First-principles data

Crystal & Case & Method & Remark & Local moment on the Au atom (charge -2, in its PAW sphere) [μB] \\
\hline
hafnon (hafnium silicate) & substitutional Au on the Si site (Au$_{\mathrm{Si}}$) & r2SCAN meta-GGA & the spin is unsure & 0.45 \\